First-principles data

Formula	Symmetry	Theory	Result
Ba4AgSbTe2	I4/mmm, no. 139	a learned potential, on a structure that the potential relaxed and DFT didn't	equilibrium volume V_0 from ML force field relaxation only (no DFT relaxation) 42.19 Å³ per atom; MLFF formation energy E_form of the MLFF-optimised structure without DFT re-optimisation -1.378 eV/atom; energy relative to competing phases from a machine-learning potential, on a geometry optimized with the potential but not with DFT 116 meV per atom
LuBeAlO4	Pnma, no. 62	PBEsol	theoretical density 6.46 g/cm3; ΔE vs. competing phases 29 meV per atom
Co3NiAlSi3	Pm, no. 6	r2SCAN	volume per atom 12 Å³ per atom
ScTiSi	P4/nmm, no. 129	r2SCAN	theoretical density 3.67 g/cm3; atomization energy per atom 5.20 eV/atom; D(E_F) 0.606 per eV per atom
Ca2Pd3O5	Cccm, no. 66	r2SCAN	shear elastic modulus 61 GPa; Young's modulus of elasticity 162 GPa
Ba4Cu3O6(O2)	Cmcm	r2SCAN	K_0 84 GPa
Zn2FeRu(P2O7)2	P-1, no. 2	r2SCAN+D4	volume per atom 11 Å³ per atom
BaCu6Si2 (011) surface	Cmcm, no. 63	r2SCAN	γ_surf 1.2 J m⁻²